Crystal; Symmetry; Case; Theory; Remark; Result
CaMg₃Zn(010); P2₁/m; 8.5-Å-thick slab; r2SCAN; -; "nearest-neighbor distance averaged over all atoms 2.817 Å; film thickness measured between the outermost atomic centers 6.343 Å; minimum interatomic distance 2.721 Å"
La₂PdGa₁₀; -; (101) thin film, ~13 Å thick, indexed on the ordered crystal's axes; r2SCAN; -; work function 4.15 eV
Sc₃Zn₂Ga; P3̄m1; neutral N interstitial defect (Nᵢ), 36-atom simulation cell, with respect to the elemental phases; r2SCAN+SOC; doubtful: it includes the strain energy of another functional's geometry; ΔE_f -1.99 eV
moissanite-6H (SiC); -; O at the C position (OC) (site 3 of 3), 1 of 24 replaced; r2SCAN; doubtful: the cell, or its vacuum, may be too small for this result; average of the 4 shortest interatomic distances from the doping site 2.145 Å
Pt₅CuP; P4/mmm; neutral N interstitial defect (Nᵢ), 28-atom host supercell; PBEsol; -; N(E) within ~0.4 eV of E_F 0.602 states/eV per atom
BaCu₂P₂; P4/nmm; -; r2SCAN; -; mean atomic volume 18.2 A^3/atom
TaSn₂PtSe₈; P3m1; -; r2SCAN+rVV10; -; "unit-cell edge length a 3.716 Å; c 24.25 Å"
Sn₂Ge₃S₂Se₃(010); Cm; 7.9-Å-thick slab; PBEsol; -; CBM depth below vacuum 3.97 eV
Ca₃FeN₃(001); Cmcm; 9.9-Å-thick slab; MS1; -; theoretical band-gap energy 0.26 eV
InGaSb₂; Pm; Ge at the Sb position (GeSb) (site 5 of 6), 1 of 12 replaced; AM05; doubtful: it includes the strain energy of another functional's geometry; substitution energy E_sub 0.52 eV
NiAuIn₄(101); P4/mmm; 14.6-Å-thick slab; HSE06; -; work function 4.05 eV
PdZn₃; I4/mmm; neutral Pd-site vacancy (VPd), 36-atom host supercell; PBEsol; -; N(E) within ~0.4 eV of E_F 0.245 states/eV per atom
Ca₂LaBiO₆; R3̄; -; HISS+SOC; -; theoretical minimum vertical band gap 5.109 eV
Te; Pm3̄m; I at a substitutional site (ITe), 1 of 64 replaced; r2SCAN; -; N(E) within ~0.4 eV of E_F 0.569 states/eV per atom
MgPb2S3; Immm; (010) surface, 11.5 Å film; MS1; -; theoretical band-gap energy 1.31 eV
EuRhSi₃(100); I4mm; 4.2-Å-thick slab; HSE06; -; theoretical band-gap energy 0.00 eV
CuInGe₂O₆; R3; Sb at the Ge position (SbGe) (site 1 of 2), 1 of 8 replaced; vdW-DF; -; N(E) within ~0.4 eV of E_F 0.244 states/eV per atom
BaSrBiAt; R3m; neutral Sr vacancy, 28-atom cell; BEEF-vdW; -; "theoretical widest DOS gap near the Fermi level E_F 0.836 eV; theoretical HOMO-LUMO gap 0.252 eV"
Sb₂CrS₆; C2/m; 2D slab, 2-layer slab; rVV10; -; work function 5.81 eV
Pd₂Au₃Sn₂; C2/m; -; LDA; doubtful: it includes the strain energy of another functional's geometry; formation energy from the elements -0.23 eV/atom
Fe2Ge8As3P5; P1; -; PBEsol; -; "onset of the high-absorption region (α ≥ 10/μm) 1.394 eV; reflectance R at λ = 589 nm 51.66 %; index of refraction at 589 nm 5.441; index of refraction at 193 nm 1.075; extinction coefficient k at 193 nm 2.828"
SrPb₂Ti₃O₉; Pm; neutral O-site vacancy (VO) (site 6 of 9), 30-atom host supercell; r2SCAN; -; "mean outward displacement of first-shell atoms from the defect site 0.359 Å; max. displacement of host atoms 0.499 Å"
Zr₃Nb₅C₄N₄; P1; -; PBEsol; -; N(E) within ~0.4 eV of E_F 0.324 states/eV per atom
Pt₂Sn₅(101̄1); R3̄m; 3.9-Å-thick slab; PBEsol; -; N(E) within ~0.2 eV of E_F 0.561 states/eV per atom